## VNi (space group P4/nmm), neutral nickel monovacancy, 32 atoms/cell
r2SCAN results
mean outward shift of the defect site's first shell of neighbours: -0.037 Å
largest shift of a host atom: 0.087 Å

## Sc<sub>5</sub>Ir<sub>3</sub> (space group P6<sub>3</sub>/mcm), neutral scandium monovacancy (8-fold site), 32 atoms/cell
r2SCAN results
mean outward shift of the defect site's first shell of neighbours: -0.024 Å
largest shift of a host atom: 0.280 Å

## Sc<sub>6</sub>NiGa<sub>2</sub> (space group P-62m), neutral scandium monovacancy (13-fold site), 27 atoms/cell
r2SCAN results
mean outward shift of the defect site's first shell of neighbours: 0.002 Å
largest shift of a host atom: 0.274 Å

## Sr4SbTe3 (space group Pm-3m), neutral Te vacancy, 32-atom cell
r2SCAN results
mean outward shift of the defect site's first shell of neighbours: 0.185 Å
largest shift of a host atom: 0.198 Å